Calculated properties

formula	space group	system	method	remark	result	measured
CaMn2Bi2	No. 164	-	HSE	not the ground state; without LO-TO splitting	ω_max(Γ) 183 cm⁻¹	-
TaIr	No. 123	-	LDA	-	ΔH_f -0.62 eV atom⁻¹	-
AlZr2Ti	No. 123	at the lattice parameters of MgZr2Ti	OFR2	-	computed E_g 0.00 eV	-
W2Mo	No. 63	-	HISS	without LO-TO splitting	ω_max(Γ) 273 cm⁻¹	-
SrO	P63/mmc	-	LDA	-	computed E_g 2.60 eV	SrO (Fm-3m): band gap = 5.8 eV
HfInSe	No. 129	-	r²SCAN	-	phonon-limited basal-plane resistivity at 300 K 15.16 uOhm cm; phonon-limited electrical resistivity ρ_c at 300 K 190.2 uOhm cm; EPC constant λ 0.457; electron mean free path at 300 K 9.511 nm	-
Na2LiH2At	No. 139	-	EV93	-	mean high-frequency relative permittivity 3.782; isotropically averaged refractive index n(λ → ∞) 1.945; Δn (n_e − n_o) -0.073	-
VNiAs	No. 189	-	GGA-PBEsol	-	lowest optical-branch frequency at the BZ center (negative for an imaginary mode) 127.8 cm⁻¹; phonon-limited basal-plane resistivity at 300 K 105.4 uOhm cm; phonon-limited electrical resistivity ρ_c at 300 K 45.99 uOhm cm; EPC constant λ 0.407; electron mean free path at 300 K 2.223 nm	-
Sc6YGaO12	No. 148	-	SevenNet-l3i5+D3(BJ) (machine-learned potential)	-	ΔH_f -3.38 eV atom⁻¹	-
Ti2Si3C5	No. 160	-	GGA-PBEsol	-	lowest optical-branch frequency at the BZ center (negative for an imaginary mode) 76.39 cm⁻¹; mean high-frequency relative permittivity 11.75; κ_l,avg (300 K) 85.75 W/mK; lattice thermal conductivity perpendicular to the c axis at 300 K 114.9 W/mK; κ_l,avg (300 K, no isotope scattering) 94.83 W/mK; isotropically averaged refractive index n(λ → ∞) 3.428	-
Ag2CdSnSe4	No. 121	+4.5% biaxial strain parallel to (110), zero out-of-plane strain	r²SCAN	-	lowest optical-branch frequency at the BZ center (negative for an imaginary mode) 35.11 cm⁻¹	-
bismuth oxytelluride	No. 139	+0.8% equibiaxial strain in (110)	GGA-PBEsol	without LO-TO splitting	ω_max(Γ) 398 cm⁻¹	-
Li2TeF6	No. 162	-	RPA@r2SCAN	-	ΔH_f -2.50 eV atom⁻¹	-
Mg4ZnSe5	No. 160	under 3 GPa pressure	r²SCAN	-	mean atomic volume 24.3 Å³ per atom	-
AgPbTeF	No. 129	under 6 GPa pressure	r²SCAN	-	mean atomic volume 20.7 Å³ per atom	-
Ba2CuO2F2	No. 139	-	SevenNet-l3i5 (machine-learned potential)	-	mean atomic volume 16.6 Å³ per atom	-